At the DFT (r2SCAN) level, CdZn3S3Se (Cm) (under biaxial strain of +1.6% in the (001) plane, other dimensions fixed) shows a total energy per atom referenced to zero strain of 5.259 meV/atom and an average of the two in-plane principal stresses (tension taken as positive) of 2.334 GPa. At the PET-OMAD-S+D3(BJ) (machine-learned potential) level, W2Mo2S7Se (Pm) (-3% axial strain in the [010] direction) shows a total energy per atom referenced to zero strain of 11.48 meV/atom and an axial stress under uniaxial loading (tensile positive) of -7.444 GPa. According to PET-MAD-S 1.6 (machine-learned potential), Ga3Al3P5As (Pmm2) (+1% uniaxial strain along [100]) has a total energy per atom referenced to zero strain of 0.787 meV/atom and an axial stress under uniaxial loading (tensile positive) of 1.197 GPa. At the DFT (LDA) level, ScZnInO4 (R3m) (shear strain of +4.5% between the [0001] and [1-100] directions) shows a total energy per atom referenced to zero strain of 4.117 meV/atom and a shear stress τ of 2.384 GPa. According to PET-OMat-S+D3(BJ) (machine-learned potential), In3GaAlSb5 (Cm) (ε_biax = +1.5% in the (100) plane) has a total energy per atom referenced to zero strain of 3.911 meV/atom and an average of the two in-plane principal stresses (tension taken as positive) of 1.237 GPa. According to rigid-ion Morse (force field), ordered Sn0.5Ge0.5O2 (Pmn21) (+0.5% axial strain in the [100] direction) has a total energy per atom referenced to zero strain of 0.291 meV/atom and an axial stress under uniaxial loading (tensile positive) of 1.761 GPa. At the PET-OMat-S (machine-learned potential) level, TiNb2N3 (C2/m) (-2.4% biaxial strain in the (001) plane) shows a total energy per atom referenced to zero strain of 13.46 meV/atom and an average of the two in-plane principal stresses (tension taken as positive) of -8.495 GPa. At the DFT (PBEsol) level, Sc3In2N5 (R-3m) (+1.6% biaxial strain in the (0001) plane, other dimensions held) shows a total energy per atom referenced to zero strain of 8.698 meV/atom and an average of the two in-plane principal stresses (tension taken as positive) of 7.472 GPa. At the SevenNet-0 (machine-learned potential) level, IrRhPt6 (P-6m2) (ε_biax = -3.6% in the (0001) plane) shows a total energy per atom referenced to zero strain of 52.18 meV/atom and an average of the two in-plane principal stresses (tension taken as positive) of -17.45 GPa. According to PET-OMAD-S (machine-learned potential), FeZn13 (C2/m) (ε_biax = +1.6% in the (001) plane) has a total energy per atom referenced to zero strain of 2.991 meV/atom and an average of the two in-plane principal stresses (tension taken as positive) of 2.133 GPa. According to PBEsol+U, LaAgTi2O6 (P4/mmm) (+2.4% biaxial strain in the (001) plane) has a total energy per atom referenced to zero strain of 13.85 meV/atom and an average of the two in-plane principal stresses (tension taken as positive) of 7.544 GPa. According to Tersoff (force field), ordered Ge0.2Si0.8 (R-3m) (ε_biax = -1.5% in the (0001) plane) has a total energy per atom referenced to zero strain of 6.170 meV/atom and an average of the two in-plane principal stresses (tension taken as positive) of -3.261 GPa.